DFT results

Within r2SCAN, Pb3Si4Ge7 [R3m, rhombohedral] (remark: without LO-TO splitting) is found to have a highest Γ-point phonon frequency of 385 cm^-1.
Within PBEsol, TaPtNi2 [I4/mmm] is found to have a theoretical band gap Eg of 0.00 eV.
BiLiS2 [R-3m, rhombohedral] (biaxial ε∥ = +1.5%, (0001) plane) was studied in SevenNet-0 (machine-learned potential), where its mean atomic volume equals 22.1 Å3/atom.
SnGe4SSe4 [R3m, rhombohedral] (uniaxial strain ε = -2% along [0001]) was studied in SG4 (remark: doubtful: it relaxed to a cell whose proportions differ from the given one's by over 8%), where its E_strain equals 1.315 meV/atom and its axial stress under uniaxial loading (tensile positive) equals -0.961 GPa.
Within r2SCAN+rVV10, Pb2BaI6 [R-3m, rhombohedral] is found to have an effective mass of electrons of 0.40 mₑ.
Within PBEsol, K3Rb3Te2SSe3 [R3, rhombohedral] is found to have a hole eff. mass (directional harmonic avg.) of 1.627 mₑ, an arithmetic mean of the Voigt and Reuss shear moduli of 7.33 GPa, an E_VRH of 19.00 GPa, a maximum zone-centre phonon frequency ω_max of the modelled cell of 343.4 cm^-1, a mixing enthalpy with respect to P3m1 RbKTeSe and P3m1 RbKSSe of 6.606 meV/atom and a polycrystalline Poisson's ratio ν (Hill average) of 0.296.
TiAg2BeS4 [I-42m, tetragonal] (-3% [100] uniaxial strain, lateral dimensions fixed) was studied in PBEsol, where its theoretical Eg (direct) equals 1.078 eV.
TaNb5S6 [P-31m] (+1% biaxial strain in the (0001) plane) was studied in HSE06, where its mean atomic volume equals 15.4 Å3/atom.
ZrAg2Cl6 [R-3, rhombohedral] was studied in PET-MAD-S 1.6+D3(BJ) (machine-learned potential), where its arithmetic mean of the Voigt and Reuss shear moduli equals 7.18 GPa, its E_VRH equals 19.37 GPa, its stiffness matrix element C11 equals 31.32 GPa, its stiffness matrix element C12 equals 18.22 GPa, its stiffness matrix element C13 equals 14.89 GPa and its stiffness matrix element C33 equals 33.22 GPa.
Bi3AsS3Te3 [Pm] was studied in r2SCAN+D3(BJ), where its lowest optical phonon frequency at Γ (imaginary shown as negative) equals -150.8 cm^-1.
Within HSEsol, Ag3Sn [P63/mmc] is found to have an electronic DOS in a window of about ±0.2 eV centered on the Fermi energy of 0.221 states/eV per atom.
Within SevenNet-l3i5 (machine-learned potential), Si5CGe4 [R3m, rhombohedral] (uniaxial strain ε = -3% along [0001]) is found to have an E_strain of 7.973 meV/atom and an axial stress under uniaxial loading (tensile positive) of -4.274 GPa.
D022 VNi3 [I4/mmm] (+1.5% biaxial strain in the (001) plane, other dimensions held) was studied in PBEsol, where its electronic DOS in a window of about ±0.2 eV centered on the Fermi energy equals 0.678 states/eV per atom, its average electron speed at the Fermi level equals 2.657 10⁵ m/s, its E_strain equals 7.873 meV/atom and its avg. in-plane stress (+ = tension) equals 7.511 GPa.
scheelite-type scandium orthovanadate [I4_1/a, tetragonal] was studied in r2SCAN, where its lowest optical phonon frequency at Γ (imaginary shown as negative) equals 184.7 cm^-1.
Within r2SCAN, B2Al4P5As [P3m1, trigonal] (remark: doubtful) is found to have a static εr of 10.1.
Within HSE12, RuRh3Pt4 [P4/mmm] is found to have a mean atomic volume of 14.4 Å3/atom.